Simulation summary

[hybrid DFT (HSE06)] MgPb2SnSe2S2 [Cm, No. 8], periodic 1/1 multilayer: E_form = -0.7 eV atom⁻¹
[DFT (PBEsol)] Eu2Li2Te2HF [P21/m, No. 11], periodic 2/2 multilayer: E_form = -1.7 eV atom⁻¹
[DFT-LDA] NbAsP [Cm, No. 8]: E_form = -0.7 eV atom⁻¹
[LAK] Mg2C3 [C2/m]: E_form = 0.1 eV atom⁻¹; vs experiment: Mg2C3 (Pnnm): formation enthalpy 79.5 kJ/mol (298 K)
[PET-OMat-S (machine-learned potential)] CoPdPt6Si2Ge2 [Pm, No. 6], periodic 1/1 multilayer: E_form = -0.5 eV atom⁻¹
[MACE-MPA-0 (machine-learned potential)] TiNi2SiGe [I4mm], 1 + 1 superlattice: E_form = -0.5 eV atom⁻¹
[hybrid DFT (HSE06)] Gd2BiO2 [I4/mmm, No. 139]: E_form = -2.7 eV atom⁻¹
[DFT (PBEsol)] Cu5Pt5InPb [Pmmm], 1 + 1 superlattice: E_form = -0.2 eV atom⁻¹
[DFT (r2SCAN)] Ti4GeC2P [P-6m2, No. 187]: E_form = -1.0 eV atom⁻¹
[DFT (PBEsol)] Pb2Si5Ge5 [Pm], 1 + 1 superlattice: E_form = 0.2 eV atom⁻¹
[MS2] ordered Ta2.5Nb2.5Mn [Pmmm, No. 47], periodic 1/1 multilayer (remark: doubtful: it includes the strain energy of another functional's geometry): E_form = 0.0 eV atom⁻¹
[BEEF-vdW] Sn3Pb3SeSTe4 [Pm, No. 6], periodic 1/1 multilayer: E_form = -0.4 eV atom⁻¹